Computed values

Compound	Symmetry	Functional	Mean density of states in a window of roughly ±0.2 eV centred on E<sub>F</sub> [states/eV per atom]	Mean magnitude of the group velocity on the Fermi surface [10⁵ m/s]
β-tin-type indium monoantimonide	#119	GGA-PBE	0.430	11.58